Simulation summary

According to r2SCAN, Ru on Be's site in wurtzite BeO in P63mc (remark: the spin is unsure) has a local magnetic moment on the Ru atom in charge state -2, within its PAW sphere of 1.59 μ_B and a local magnetic moment on the Ru atom in charge state -3, within its PAW sphere of 0.91 μ_B. According to r2SCAN, the Ru interstitial in tetragonal ZrO₂ (remark: the spin is unsure; a lower state may be missing; this charge state isn't settled) has a local magnetic moment on the Ru atom in charge state +3, within its PAW sphere of 0.75 μ_B.